First-principles data

Ti₂HfTe₆ (P3̄1c) | rev-vdW-DF2 | formation energy -0.75 eV per atom
Cu₂YSi (Cmcm) | vdW-DF3-opt2 | formation energy -0.47 eV per atom
K5HCl4 (R-3m) | GGA-PBEsol | formation energy -1.62 eV per atom
ordered Cs₀.₅Rb₀.₅IO₃ (Pm) | LDA (remark: doubtful: it includes the strain energy of another functional's geometry) | formation energy -1.31 eV per atom